First-principles data

Formula; Space group; Case; Functional; Remark; Result; lab value
CoLi6Sb2; P-62m; -; GGA-PBEsol; -; enthalpy of formation -0.14 eV/atom; -
rock-salt NSc; Fm-3m; (001) biaxial strain, ε = +1.5%; B3LYP; -; theoretical lowest direct band-gap energy E_dir 2.437 eV; unstrained NSc (rock-salt, Fm-3m): smallest direct gap = 2.1 eV
GeMg4O8Si; P3m1; -; GGA-PBE; -; "cell parameter a 6.037 angstrom; unit-cell parameter c 4.906 angstrom; density 3.495 g/cm^3; mean nearest-neighbour (NN) spacing 1.822 angstrom; shortest bond length from Mg to its first coordination sphere 2.043 angstrom; distance from Mg to its farthest first-shell neighbor 2.279 angstrom"; -
zinc-blende MgS; -; -; HSE06@PBE; -; theoretical lowest direct band-gap energy E_dir 4.363 eV; -
C5Cr4Ta; R-3m; ferromagnetic; GGA-PBE; -; magnetic moment per atom 0.51 μB/atom; -
Ga2Nb; P6/mmm; -; optB86b-vdW; -; theoretical VBM–CBM gap 0.00 eV; -
AlAs; -; +2.4% strain along [001], no Poisson relaxation; GGA-PBE; -; electron effective mass 0.34 m_e; unstrained AlAs (zincblende, F-43m): electron mass = 0.35 m_e (X minimum)
cubic perovskite BaO3Pb; -; -; TPSS; doubtful; density of electronic states g(E) within roughly 0.2 eV on either side of the Fermi level 0.099 states/eV per atom; -
rock-salt BaS; Fm-3m; -; SevenNet-0 (machine-learned potential); -; "longitudinal sound velocity v_l (polycrystalline) 3.950 km/s; transverse acoustic velocity v_T in polycrystalline form 2.262 km/s; θ_D from the mean sound velocity 231.6 K"; -
O10Ta3V; Pm; under 15 GPa pressure; GLLB-SC; -; hole effective mass (harmonic mean over directions) 2.651 m_e; -
Al2AsP; R3m; -; GFN1-xTB (tight binding); -; compression modulus 69 GPa; -
GeSi; I-4m2; -; GFN1-xTB (tight binding); -; "density of electronic states g(E) within roughly 0.2 eV on either side of the Fermi level 0.441 states/eV per atom; avg. Fermi velocity v_F 10.25 10⁵ m/s"; -